Simulation summary

According to LAK, LaNi in Cmcm (r2SCAN-relaxed structure, a < c < b) has a G/A (ballistic) across (111) of 0.705 ×10¹⁵ S/m².

According to hybrid DFT (HSE06), BaAu5 in P6/mmm (r2SCAN structure) has a G/A (ballistic) across (0001) of 0.677 ×10¹⁵ S/m², a G/A (ballistic) across (10-10) of 0.451 ×10¹⁵ S/m², a G/A (ballistic) across (11-20) of 0.471 ×10¹⁵ S/m² and a G/A (ballistic) across (10-11) of 0.630 ×10¹⁵ S/m².

According to hybrid DFT (HSE06), TaFeP in Pnma (geometry optimized at the r²SCAN level, axis convention b < a < c) has a G/A (ballistic) across (001) of 0.193 ×10¹⁵ S/m², a G/A (ballistic) across (100) of 0.162 ×10¹⁵ S/m², a G/A (ballistic) across (010) of 0.232 ×10¹⁵ S/m², a G/A (ballistic) across (110) of 0.212 ×10¹⁵ S/m², a G/A (ballistic) across (101) of 0.184 ×10¹⁵ S/m² and a G/A (ballistic) across (011) of 0.226 ×10¹⁵ S/m².

At the LAK level, Y3ReB7 in Cmcm (r2SCAN structure, axes a < c < b) shows a G/A (ballistic) across (111) of 0.247 ×10¹⁵ S/m².

At the DFT-PBEsol level, Sr3Tl5 in Cmcm (geometry optimized at the r²SCAN level, axis convention b < a < c) shows a G/A (ballistic) across (111) of 0.260 ×10¹⁵ S/m².

At the DFT (r2SCAN) level, Pd2Zn in Pnma (geometry optimized at the r²SCAN level, axis convention b < a < c) shows a G/A (ballistic) across (001) of 0.450 ×10¹⁵ S/m², a G/A (ballistic) across (100) of 0.471 ×10¹⁵ S/m², a G/A (ballistic) across (010) of 0.299 ×10¹⁵ S/m², a G/A (ballistic) across (110) of 0.404 ×10¹⁵ S/m², a G/A (ballistic) across (101) of 0.490 ×10¹⁵ S/m² and a G/A (ballistic) across (011) of 0.356 ×10¹⁵ S/m².

At the hybrid DFT (HSE06) level, IrGe4 in P3121 (cell and coordinates from the r²SCAN meta-GGA) shows a G/A (ballistic) across (0001) of 0.242 ×10¹⁵ S/m², a G/A (ballistic) across (10-10) of 0.0830 ×10¹⁵ S/m², a G/A (ballistic) across (11-20) of 0.0815 ×10¹⁵ S/m² and a G/A (ballistic) across (10-11) of 0.154 ×10¹⁵ S/m².

According to hybrid DFT (HSE06), Lu3Cu4Ge4 in Immm (r²SCAN geometry, a < b < c setting) has a G/A (ballistic) across (111) of 0.288 ×10¹⁵ S/m².